Simulation summary

DFT (r2SCAN) run on yttrium cobaltite (YCoO3) (Cc, #9) finished: calculated energy band gap = 0.49 eV